Relaxed structures from a DFT study of Al on Ga's site at the Ga core of the 90° Shockley partial in GaAs (F-43m)

They can include metastable forms and reference structures, such as a clean host or a free molecule. Learned potentials proposed many of the starting structures, and made any amorphous part.

The defect in the dipole's cell (AlAs288Ga287, charge +2), relaxed in r2SCAN:
576
Lattice="19.6274 -19.6999 0.0151 21.968 19.6999 -0.0305 0 0 16.0337" pbc="T T T"
As 20.421 -16.823 0.022
Ga 22.706 -15.989 0.026
As 15.678 -13.532 0.018
As 22.613 -13.533 0.018
Ga 17.998 -12.71 0.017
Ga 24.891 -12.669 0.014
As 10.978 -10.256 0.028
As 17.967 -10.25 0.008
As 24.871 -10.227 0.006
Ga 13.311 -9.424 0.006
Ga 20.285 -9.432 0.007
As 20.322 -6.973 0
As 27.196 -6.974 0.002
Ga 29.503 -6.194 0.018
Ga 8.588 -6.125 0.027
Ga 22.638 -6.147 -0.001
As 36.23 -3.79 -0.009
As 8.497 -3.666 0.032
As 29.562 -3.738 0.011
Ga 3.805 -2.865 0.027
Ga 1.102 0.42 0.035
As 35.445 2.827 0.009
As 7.618 2.886 0.002
As 21.143 2.877 -0.012
As 14.362 3.009 -0.008
Ga 23.475 3.716 -0.012
Ga 37.756 3.71 -0.004
Ga 16.644 3.767 -0.006
As 30.599 6.106 0.034
As 16.712 6.197 0.003
As 23.58 6.169 -0.005
Ga 19.007 7.002 -0.005
Ga 25.911 6.98 0.002
Ga 32.936 6.955 0.005
As 12.129 9.425 -0.012
As 19.023 9.445 0.002
As 25.944 9.44 0.001
Ga 14.428 10.216 0.026
Ga 21.321 10.271 -0.005
Ga 28.27 10.258 0.016
As 21.28 12.724 -0.007
As 28.242 12.723 0.002
Ga 16.689 13.47 -0.008
Ga 23.582 13.546 -0.007
As 23.471 16.001 -0.014
Ga 18.852 16.803 -0.015
As 3.445 -0.414 0.1
Ga 7.88 0.407 0.096
Ga 30.585 3.621 0.086
As 14.404 12.652 0.069
Ga 31.873 -3.012 0.217
Ga 13.874 0.631 0.248
As 32.432 -0.623 0.728
Ga 11.642 0.632 1.32
As 34.725 -0.615 1.745
As 12.237 -3.568 1.869
As 28.786 -0.47 1.945
Ga 24.339 0.435 1.92
As 10.966 2.949 1.91
As 16.98 -16.815 2.021
Ga 19.282 -15.982 2.028
As 19.165 -13.53 2.02
As 26.036 -13.499 2
Ga 14.469 -12.748 2.023
Ga 21.467 -12.709 2.019
As 14.464 -10.265 2.016
As 21.434 -10.254 2.011
As 28.297 -10.24 1.993
Ga 30.607 -9.495 2.001
Ga 9.814 -9.395 2.036
Ga 16.799 -9.441 2.014
Ga 23.733 -9.424 2.011
As 30.603 -7.071 2.008
As 16.842 -6.972 2.009
As 23.764 -6.972 2.004
As 9.827 -6.901 2.023
Ga 19.178 -6.157 2.006
Ga 26.067 -6.162 2.002
Ga 12.174 -6.056 1.952
As 5.021 -3.671 2.037
As 19.309 -3.695 2
As 26.162 -3.707 1.995
Ga 35.106 -3.033 2.011
Ga 21.647 -2.855 1.993
Ga 28.468 -2.927 2.011
Ga 14.676 -2.817 1.964
As 15.226 -0.405 2.001
As 21.988 -0.408 1.959
Ga 17.512 0.423 1.998
Ga 39.28 0.434 1.985
As 4.226 2.876 2.013
As 17.723 2.876 1.991
As 24.636 2.881 1.982
Ga 34.154 3.573 2.013
Ga 20.028 3.71 1.995
Ga 27.01 3.676 1.996
Ga 6.474 3.761 1.973
Ga 13.204 3.844 1.955
As 27.086 6.144 2.001
As 34.098 6.073 2
As 20.13 6.162 1.998
As 13.269 6.256 1.998
Ga 29.435 6.945 2.044
Ga 8.685 7.034 1.95
Ga 15.575 7 2.004
Ga 22.439 6.996 2.001
As 15.582 9.431 2.024
As 29.461 9.432 2.019
As 22.472 9.452 2.002
Ga 17.873 10.251 2.007
Ga 24.787 10.275 2.004
As 17.833 12.695 2.008
As 24.76 12.735 2.001
Ga 20.119 13.53 2
Ga 27.076 13.568 2.008
As 20.008 15.982 1.99
Ga 22.288 16.821 1.991
As 21.972 19.278 2.008
Ga 32.889 -6.296 2.116
Ga 7.337 -2.798 2.076
Ga 4.635 0.43 2.09
As 31.706 2.775 2.14
As 32.854 -3.867 2.241
As 7.018 -0.345 2.236
Ga 31.032 0.4 2.454
As 11.784 -0.362 3.644
Al 11.172 -2.747 3.921
As 38.078 -0.427 3.923
Ga 27.644 0.411 3.901
Ga 35.693 0.417 3.885
As 14.297 2.89 3.933
Ga 9.833 3.838 3.917
As 9.835 6.26 3.944
As 20.438 -16.821 4.031
Ga 22.724 -15.988 4.034
As 15.673 -13.542 4.022
As 22.612 -13.539 4.024
Ga 17.995 -12.717 4.021
Ga 24.898 -12.711 4.015
As 10.979 -10.263 4.032
As 17.968 -10.258 4.016
As 24.859 -10.267 4.012
Ga 27.151 -9.464 4.001
Ga 13.301 -9.395 4.011
Ga 20.285 -9.438 4.014
As 20.324 -6.98 4.008
As 27.153 -7.033 4.006
As 13.323 -6.903 3.988
Ga 29.464 -6.328 4.012
Ga 15.682 -6.132 4.008
Ga 22.637 -6.148 4.006
Ga 8.672 -6.012 4.032
As 29.457 -3.914 4
As 36.238 -3.764 4.035
As 15.789 -3.665 4
As 22.758 -3.692 3.998
As 8.701 -3.497 4.039
Ga 3.791 -2.873 4.033
Ga 18.173 -2.864 4.003
Ga 25.073 -2.866 3.996
As 18.577 -0.421 4.011
As 25.343 -0.414 3.969
Ga 1.142 0.426 4.022
Ga 14.073 0.434 3.954
Ga 20.913 0.43 3.996
As 28.147 2.833 4.024
As 21.158 2.881 3.996
As 35.414 2.859 4.001
As 7.566 3.001 4.002
Ga 16.594 3.705 3.981
Ga 23.492 3.714 3.992
Ga 37.752 3.7 3.986
As 16.685 6.153 4.004
As 23.596 6.173 3.999
Ga 32.938 6.942 4.014
Ga 12.127 7.037 3.993
Ga 18.987 6.975 4
Ga 25.928 6.994 4.003
As 19.013 9.423 4.005
As 12.125 9.458 4.008
As 25.969 9.463 4.004
Ga 14.437 10.205 4.035
Ga 21.312 10.26 4.006
Ga 28.301 10.301 4.015
As 21.275 12.714 4.003
As 28.306 12.787 4.006
Ga 16.689 13.487 4.02
Ga 23.576 13.538 4.003
As 23.462 15.993 3.997
Ga 18.853 16.821 3.986
As 3.472 -0.416 4.062
Ga 30.569 3.614 4.135
As 30.594 6.1 4.077
As 14.422 12.63 4.079
Ga 31.667 -3.04 4.244
Ga 8.054 0.615 4.31
As 31.151 -0.636 4.772
Ga 10.331 0.682 5.278
As 28.848 -0.619 5.76
As 34.777 -0.479 5.931
Ga 39.251 0.423 5.938
As 10.923 2.978 5.907
Ga 13.202 3.756 5.901
As 16.959 -16.823 6.025
Ga 19.269 -15.993 6.031
As 19.156 -13.538 6.029
As 26.037 -13.492 6.034
Ga 14.505 -12.705 6.026
Ga 21.462 -12.718 6.028
As 21.426 -10.263 6.022
As 14.482 -10.236 6.012
As 28.302 -10.243 6.005
Ga 30.605 -9.476 6.031
Ga 9.816 -9.399 6.037
Ga 16.813 -9.429 6.018
Ga 23.726 -9.437 6.014
As 16.852 -6.967 6.007
As 23.751 -6.988 6.012
As 30.601 -7.048 6.039
As 9.828 -6.904 6.035
Ga 19.185 -6.156 6.012
Ga 26.055 -6.195 6.011
Ga 12.172 -6.066 6.013
As 5.011 -3.693 6.028
As 19.317 -3.697 6.003
As 26.124 -3.749 6.009
As 12.224 -3.569 6.009
Ga 28.424 -3.023 5.986
Ga 14.645 -2.873 6.034
Ga 21.655 -2.859 6.005
Ga 35.079 -2.942 6.021
Ga 7.322 -2.824 6.028
As 15.079 -0.421 5.999
As 21.986 -0.412 6.012
Ga 17.459 0.43 6.002
Ga 24.308 0.446 5.996
As 4.233 2.884 6.029
As 17.699 2.878 5.995
As 24.619 2.89 6.006
Ga 20.026 3.705 5.998
Ga 26.977 3.705 6.002
Ga 34.233 3.69 6.043
Ga 6.487 3.772 6.024
As 13.254 6.189 5.983
As 20.124 6.158 6.004
As 27.076 6.165 6.015
As 34.152 6.152 6.017
Ga 8.693 7.025 5.964
Ga 15.556 6.976 6.003
Ga 22.439 6.988 6.003
As 15.574 9.412 6.036
As 22.47 9.443 6.008
As 29.455 9.452 6.028
Ga 17.87 10.229 6.009
Ga 24.787 10.265 6.008
As 17.84 12.672 6.011
As 24.756 12.724 6.005
Ga 20.118 13.534 6.005
Ga 27.073 13.55 6.005
As 20.008 15.991 5.995
Ga 22.291 16.829 5.999
As 21.979 19.288 5.981
Ga 32.897 -6.286 6.093
Ga 4.513 0.429 6.099
Ga 29.42 6.974 6.053
As 32.866 -3.854 6.174
As 6.822 -0.402 6.156
As 31.906 2.826 6.154
Ga 32.55 0.444 6.462
As 10.457 -0.33 7.704
As 25.506 -0.416 7.936
Ga 27.901 0.423 7.897
Ga 35.93 0.392 7.886
Ga 9.831 3.822 7.912
As 20.432 -16.821 8.037
Ga 22.719 -15.987 8.041
As 15.677 -13.531 8.034
As 22.617 -13.532 8.033
Ga 17.997 -12.709 8.035
Ga 24.895 -12.669 8.025
As 10.977 -10.255 8.044
As 17.966 -10.249 8.028
As 24.873 -10.228 8.02
Ga 13.31 -9.426 8.021
Ga 20.285 -9.433 8.026
Ga 27.174 -9.424 8.009
As 20.322 -6.974 8.021
As 27.197 -6.979 8.016
As 13.349 -6.949 7.998
Ga 15.7 -6.161 8.018
Ga 29.502 -6.195 8.035
Ga 8.608 -6.11 8.041
Ga 22.639 -6.149 8.018
As 36.228 -3.793 8.007
As 15.832 -3.697 8.01
As 22.763 -3.688 8.013
As 29.561 -3.739 8.029
As 8.533 -3.64 8.046
Ga 3.816 -2.863 8.043
Ga 18.195 -2.876 8.011
Ga 25.083 -2.857 8.008
Ga 10.86 -2.785 7.959
As 18.533 -0.427 8.009
As 38.227 -0.435 7.973
Ga 20.863 0.431 8
Ga 14.42 0.662 8.016
As 35.444 2.827 8.025
As 7.617 2.898 8.016
As 21.14 2.878 8.007
As 28.184 2.861 7.982
As 14.283 3.037 7.983
Ga 23.477 3.719 8.007
Ga 37.755 3.712 8.012
Ga 16.637 3.753 8.001
As 9.83 6.241 7.97
As 16.691 6.186 8.013
As 23.582 6.172 8.013
Ga 12.132 6.992 7.989
Ga 18.999 6.99 8.01
Ga 25.914 6.985 8.02
Ga 32.937 6.955 8.022
As 12.132 9.418 8.006
As 19.016 9.436 8.018
As 25.95 9.446 8.018
Ga 14.428 10.212 8.042
Ga 21.318 10.266 8.012
Ga 28.277 10.268 8.033
As 21.28 12.721 8.01
As 28.257 12.738 8.019
Ga 16.688 13.467 8.009
Ga 23.584 13.546 8.01
As 23.478 16.002 8.002
Ga 18.85 16.801 8.001
As 3.463 -0.411 8.116
Ga 1.112 0.422 8.05
Ga 8.007 0.441 8.111
Ga 30.586 3.621 8.104
As 30.599 6.106 8.051
As 14.403 12.648 8.086
Ga 31.872 -3.013 8.234
As 32.431 -0.624 8.744
As 34.724 -0.615 9.762
Ga 11.052 0.669 9.801
As 12.221 -3.605 9.908
Ga 24.33 0.434 9.945
As 16.981 -16.814 10.035
Ga 19.284 -15.981 10.041
As 19.166 -13.53 10.036
As 26.036 -13.493 10.017
Ga 14.469 -12.748 10.039
Ga 21.469 -12.71 10.035
As 14.463 -10.265 10.032
As 21.435 -10.255 10.027
As 28.299 -10.24 10.01
Ga 30.61 -9.499 10.019
Ga 16.798 -9.44 10.035
Ga 23.735 -9.427 10.027
As 30.604 -7.075 10.024
As 16.839 -6.969 10.036
As 23.766 -6.976 10.021
As 9.819 -6.909 10.044
Ga 19.176 -6.157 10.026
Ga 26.07 -6.166 10.018
Ga 12.168 -6.093 9.978
As 19.305 -3.694 10.027
As 26.164 -3.711 10.012
Ga 35.106 -3.034 10.027
Ga 14.641 -2.875 9.982
Ga 21.645 -2.857 10.013
Ga 28.469 -2.928 10.029
As 28.791 -0.472 9.964
As 15.077 -0.421 10.047
As 21.972 -0.409 9.995
Ga 17.45 0.429 10.008
Ga 39.274 0.434 9.995
As 4.236 2.879 10.031
As 17.693 2.877 10.01
As 24.634 2.879 10
As 10.889 3.055 9.974
Ga 34.154 3.573 10.03
Ga 20.018 3.708 10.008
Ga 27.009 3.675 10.013
Ga 6.48 3.773 10.004
Ga 13.201 3.795 10.041
As 27.085 6.142 10.018
As 34.099 6.073 10.017
As 13.251 6.218 10.014
As 20.12 6.159 10.016
Ga 8.684 7.035 9.974
Ga 15.561 6.98 10.027
Ga 22.434 6.994 10.017
As 15.572 9.415 10.041
As 29.458 9.429 10.037
As 22.47 9.451 10.018
Ga 17.866 10.239 10.024
Ga 24.787 10.277 10.02
As 17.829 12.686 10.024
As 24.764 12.738 10.017
Ga 20.115 13.525 10.015
Ga 27.083 13.574 10.024
As 20.006 15.978 10.004
Ga 22.286 16.818 10.004
As 21.963 19.275 10.011
Ga 9.811 -9.403 10.053
Ga 32.889 -6.298 10.132
As 5.034 -3.662 10.053
Ga 7.353 -2.786 10.085
Ga 4.666 0.436 10.096
Ga 29.434 6.942 10.061
As 7.077 -0.324 10.236
As 31.707 2.774 10.157
As 32.854 -3.869 10.258
Ga 31.035 0.4 10.472
As 11.74 -0.42 11.847
As 38.078 -0.428 11.937
Ga 27.646 0.41 11.917
Ga 35.694 0.417 11.9
As 20.436 -16.821 12.043
As 15.673 -13.543 12.038
As 22.612 -13.539 12.04
Ga 17.995 -12.719 12.038
Ga 24.897 -12.71 12.038
As 17.968 -10.259 12.034
As 24.859 -10.267 12.03
Ga 27.151 -9.465 12.02
Ga 13.302 -9.402 12.031
Ga 20.286 -9.44 12.031
As 20.325 -6.981 12.025
As 27.154 -7.034 12.022
As 13.321 -6.911 12.015
Ga 29.465 -6.329 12.028
Ga 22.638 -6.151 12.023
Ga 15.674 -6.119 12.033
As 29.459 -3.915 12.017
As 22.759 -3.696 12.015
As 15.767 -3.642 12.037
Ga 3.787 -2.872 12.045
Ga 18.152 -2.856 12.02
Ga 25.074 -2.87 12.012
Ga 11.136 -2.839 11.968
As 3.457 -0.416 12.044
As 25.346 -0.418 11.984
Ga 1.132 0.426 12.018
Ga 20.846 0.429 12.01
As 28.147 2.832 12.04
As 14.286 2.897 12.01
As 21.141 2.876 12.009
As 35.415 2.858 12.017
As 7.547 3.009 12.04
Ga 16.595 3.707 12.023
Ga 23.482 3.709 12.005
Ga 37.752 3.7 12.001
Ga 9.796 3.878 12.04
As 16.677 6.152 12.029
As 23.589 6.168 12.015
As 9.825 6.287 11.985
Ga 32.938 6.94 12.031
Ga 12.129 7.027 12.024
Ga 18.982 6.972 12.021
Ga 25.923 6.989 12.019
As 12.127 9.45 12.024
As 19.009 9.42 12.023
As 25.964 9.458 12.02
Ga 21.309 10.257 12.022
Ga 28.296 10.295 12.033
As 21.272 12.711 12.019
As 28.297 12.78 12.025
Ga 16.688 13.485 12.036
Ga 23.574 13.537 12.017
As 23.459 15.991 12.01
Ga 18.852 16.82 12.001
Ga 22.723 -15.988 12.052
As 10.978 -10.266 12.05
Ga 8.662 -6.027 12.057
As 36.238 -3.766 12.05
As 8.67 -3.515 12.066
As 18.472 -0.406 12.054
Ga 14.03 0.46 12.079
As 30.593 6.098 12.094
Ga 14.437 10.201 12.055
As 14.422 12.627 12.095
Ga 30.569 3.613 12.152
Ga 31.669 -3.041 12.261
Ga 8.059 0.627 12.355
As 31.154 -0.636 12.789
Ga 10.266 0.626 13.468
As 28.85 -0.619 13.776
As 34.781 -0.478 13.949
As 16.957 -16.824 14.04
Ga 19.267 -15.995 14.045
As 19.156 -13.54 14.045
Ga 14.507 -12.706 14.043
Ga 21.461 -12.719 14.045
As 21.427 -10.264 14.038
As 14.483 -10.238 14.032
As 28.298 -10.234 14.029
Ga 30.605 -9.475 14.047
Ga 16.812 -9.426 14.033
Ga 23.726 -9.438 14.032
As 16.85 -6.962 14.023
As 23.752 -6.989 14.029
Ga 19.184 -6.151 14.024
Ga 26.055 -6.195 14.027
Ga 12.167 -6.075 14.04
As 4.992 -3.701 14.044
As 19.31 -3.693 14.013
As 26.125 -3.75 14.024
As 12.22 -3.583 14.047
Ga 28.425 -3.023 14.002
Ga 21.647 -2.859 14.016
Ga 35.08 -2.942 14.037
As 21.967 -0.411 14.008
Ga 24.294 0.445 14
Ga 39.253 0.422 13.952
As 4.216 2.881 14.049
As 10.929 2.948 13.96
As 17.696 2.869 14.025
As 24.613 2.887 14.018
Ga 13.213 3.749 14.02
Ga 20.016 3.698 14.016
Ga 26.973 3.702 14.015
As 13.252 6.186 14.013
As 20.12 6.154 14.023
As 27.073 6.162 14.031
As 34.153 6.152 14.034
Ga 8.684 7.037 14.008
Ga 15.554 6.974 14.038
Ga 22.434 6.983 14.02
As 22.466 9.439 14.024
As 29.452 9.447 14.045
Ga 17.869 10.229 14.029
Ga 24.782 10.259 14.025
As 17.84 12.673 14.028
As 24.748 12.718 14.021
Ga 20.118 13.534 14.021
Ga 27.062 13.544 14.024
As 20.007 15.991 14.01
Ga 22.29 16.829 14.013
As 21.982 19.289 13.991
As 26.031 -13.492 14.057
Ga 9.813 -9.404 14.055
As 30.602 -7.048 14.054
As 9.822 -6.911 14.057
Ga 32.898 -6.286 14.109
Ga 7.292 -2.815 14.057
Ga 14.628 -2.792 14.066
As 6.739 -0.402 14.141
Ga 4.458 0.421 14.093
Ga 17.319 0.428 14.072
Ga 34.234 3.69 14.06
Ga 6.469 3.77 14.067
Ga 29.417 6.97 14.069
As 15.573 9.411 14.055
As 32.868 -3.853 14.19
As 14.923 -0.336 14.194
As 31.907 2.825 14.171
Ga 32.553 0.445 14.479
As 10.168 -0.396 15.726
As 25.502 -0.414 15.941
Ga 27.898 0.423 15.909
Ga 35.935 0.392 15.905
Ga 27.17 -9.417 16.031
As 13.353 -6.949 16.019
Ga 15.7 -6.145 16.03
As 15.828 -3.685 16.017
As 22.761 -3.687 16.024
Ga 18.189 -2.868 16.022
Ga 25.081 -2.855 16.021
Ga 10.807 -2.789 15.952
As 18.538 -0.424 16.006
As 38.234 -0.433 15.992
Ga 20.858 0.43 16.001
As 28.182 2.861 15.997
Ga 9.851 3.796 15.974
As 9.83 6.225 15.992
Ga 12.127 7.001 16.015
